Computed values

1. MnFeAl2 (P4/mmm, #123), +2% equibiaxial strain in (100), other strain components zero: r2SCAN meta-GGA lowest optical phonon at the zone centre (negative if imaginary) 181.9 cm⁻¹
2. ordered Na1.5Li0.5SrO2 (Cm, #8), +1% equibiaxial strain in (100): r2SCAN meta-GGA lowest optical phonon at the zone centre (negative if imaginary) 96.64 cm⁻¹, mean electronic relative permittivity 3.113, long-wavelength refractive index (mean over directions) 1.764
3. In3Ga4P6As (R3m, #160), -1.5% equibiaxial strain in (0001): DFT (PBEsol) lowest optical phonon at the zone centre (negative if imaginary) 33.59 cm⁻¹
4. W (Pm-3n): r2SCAN meta-GGA lowest optical phonon at the zone centre (negative if imaginary) 100.5 cm⁻¹
5. ordered Sn0.125Si0.375Ge0.5 (P3m1, #156), at a pressure of 1 GPa: CHGNet 0.3.0 (machine-learned potential) lowest optical phonon at the zone centre (negative if imaginary) 30.84 cm⁻¹
6. α-B (R-3m, #166), [11-20] axis strained uniaxially by +0.75%: DFT (PBEsol) lowest optical phonon at the zone centre (negative if imaginary) 488.7 cm⁻¹, mean electronic relative permittivity 9.506, long-wavelength refractive index (mean over directions) 3.083; vs lab value: unstrained B (beta-rhombohedral, R-3m): electronic permittivity 8.4 (polycrystal, short-wavelength side of the 21 um absorption band); unstrained B (phase not stated): refractive index 3.1 (at 2000 nm, crystalline)
7. Sr2CuAl (R3m, #160): PET-OMat-S (machine-learned potential) lowest optical phonon at the zone centre (negative if imaginary) 68.52 cm⁻¹
8. Ru2Al3 (I4/mmm, #139), shear strain of +2.25% between the [100] and [001] directions: DFT (PBEsol) lowest optical phonon at the zone centre (negative if imaginary) 144.1 cm⁻¹
9. Zr4CN3 (P2/m): DFT (PBEsol) lowest optical phonon at the zone centre (negative if imaginary) 172.4 cm⁻¹, electron-phonon coupling constant λ 0.409, electrons' mean free path at 300 K 7.835 nm
10. In2GaTeSe2 (P3m1, #156), +1.6% axial strain along [11-20] at fixed cross-section: r2SCAN+D3(BJ) lowest optical phonon at the zone centre (negative if imaginary) 13.14 cm⁻¹
11. YNiAuZn (R3m, #160), +0.75% equibiaxial strain in (0001): SevenNet-l3i5 (machine-learned potential) lowest optical phonon at the zone centre (negative if imaginary) 93.21 cm⁻¹
12. Y2Ga2AlSb5 (R3m, #160): PET-MAD-S 1.6 (machine-learned potential) lowest optical phonon at the zone centre (negative if imaginary) -40.21 cm⁻¹
13. CuCNSe (P63mc, #186): r2SCAN meta-GGA (remark: doubtful: two programs disagree under PBEsol) lowest optical phonon at the zone centre (negative if imaginary) 20.12 cm⁻¹
14. AgZnPO4 (I-4, #82), +1.6% equibiaxial strain in (001): r2SCAN+D3(BJ) lowest optical phonon at the zone centre (negative if imaginary) 76.54 cm⁻¹, mean electronic relative permittivity 2.921, long-wavelength refractive index (mean over directions) 1.709, birefringence (extraordinary less ordinary index) -0.023
15. ZrTaP (P-62m): MACE-MPA-0 (machine-learned potential) lowest optical phonon at the zone centre (negative if imaginary) 104.7 cm⁻¹
16. Ga2Al3Se8 (C2/m, #12): DFT (PBEsol) lowest optical phonon at the zone centre (negative if imaginary) 63.07 cm⁻¹